Computed values

Compound  Space group  Functional  Computed least direct gap [eV]  Computed band gap with spin-orbit coupling [eV]
C₁₀H₁₁NO₂  P1̄, #2  hybrid DFT (HSE06)  3.46  3.46